Crystal, Space group, Case, Method, Result
K2Se5, Cmcm, -, r²SCAN+rVV10, static dielectric constant 23.2
BaAl2F8, I-42m, -, r2SCAN meta-GGA, density 3.72 g/cm³; cohesive energy 5.45 eV/atom
Y-Rh-Zn compound Y2Rh3Zn14, "R-3m, rhombohedral", -, r2SCAN meta-GGA, formation energy -0.42 eV per atom
BaIrSi (barium iridium silicide), "P2_13, cubic", -, r2SCAN meta-GGA, volume 24.4 Å³ per atom
La4AsP3, Pm-3m, temperature: 300, scattering in proportion to the density of states in r²SCAN with spin-orbit coupling, "Seebeck coefficient without doping at 300 K, with scattering in proportion to the density of states -98 μV/K"
CaNiAs (calcium nickel arsenide), "I4_1md, tetragonal", -, "r²SCAN, from the optical spectrum", plasma energy of the free electrons 3.78 eV
ZrTiCH, "P3m1, trigonal", -, time-dependent r²SCAN, main peak of electron energy loss by TDDFT 20.0 eV
BiScO3 (bismuth scandium oxide), "Pnma, orthorhombic", -, r2SCAN meta-GGA, density 7.67 g/cm³; energy above competing phases 36 meV/atom; cohesive energy 5.50 eV/atom
Hf2ON2, "Immm, orthorhombic", -, "r²SCAN, of the electrons alone, at long wavelengths", refractive index 2.529; birefringence 0.520
LiMo3Se3 (lithium molybdenum selenide), "Imma, orthorhombic", -, r²SCAN+rVV10, net magnetic moment 0.00 μB per atom
Na3As-type Na3Sb, -, -, r²SCAN+rVV10 with independent particles and r²SCAN+rVV10's gap, electronic permittivity by independent particles 7.67; spread of the onset of absorption between polarisations 0.23 eV
KMo6S6 (potassium molybdenum sulfide), "P-6, hexagonal", -, r²SCAN+rVV10, density 4.77 g/cm³; energy above competing phases 73 meV/atom; cohesive energy 5.04 eV/atom; states at Fermi level 0.28 per eV per atom
Sr3Ga2As4 (strontium gallium arsenide), "C2/c, monoclinic", -, HSE06 hybrid DFT, theoretical band gap 1.35 eV
BaCaN (barium calcium nitride), "R3m, rhombohedral", -, r2SCAN meta-GGA, density 3.64 g/cm³; energy above competing phases 53 meV/atom; cohesive energy 3.66 eV/atom; states at Fermi level 0.33 per eV per atom
NiPdSb2 (nickel palladium antimonide), "P-3m1, trigonal", -, r2SCAN meta-GGA, volume 18.9 Å³ per atom
Ra-Pd-Pb compound RaPdPb, "P2_13, cubic", -, r²SCAN+rVV10, volume 32.7 Å³ per atom